crystal  space group  functional  remark  net moment [μB per atom]
KAgF4  I4/mcm  r2SCAN  -  0.00
NiScRhO5  P-1  r2SCAN+U  -  0.00
MgSb5  P-3m1  r2SCAN+rVV10  -  0.00
SbTe3  Im-3m  r2SCAN+rVV10  -  0.00
Hf5Ni7Cu5Al3  R3m  PBEsol  -  0.00
Sr2ZnCoO4  P3121  HSE06  -  0.00
BiTa7O19  P-6c2  r2SCANh  -  0.00
BaZnW2Te6  P1  r2SCAN  -  0.00
scandium monoboride  Pmmm  r2SCAN  -  0.00
Ba2Zn3Se5  Cmc21  r2SCAN  -  0.00
AgAlS2  P-4m2  r2SCAN  -  0.00
CuIn2WO4  P4/nmm  r2SCAN  -  0.00
Cu3VS3  Cm  r2SCAN+rVV10  -  0.01
CuMnSbO4  P2/m  r2SCAN+U  -  0.00
Si3O4  C222  r2SCAN  -  0.00
Sr2Ge2Si  P21/m  r2SCAN  -  0.00
Fe3Ir4Ga  Im-3m  r2SCAN  -  0.00
In2SiS5  Cmc21  r2SCAN+rVV10  -  0.00
SrTi2H6  P21/c  r2SCAN  -  0.00
PbZr3O2  Cmcm  r2SCAN+rVV10  -  0.00
PrAuSbAs  P4/nmm  r2SCAN  4f moments left out  0.00
LiBa4MnWTeO12  P-3m1  r2SCAN+U  -  0.00
CsGe  P-43n  r2SCAN  -  0.00
V2NiCu  I4/mmm  r2SCAN  -  0.00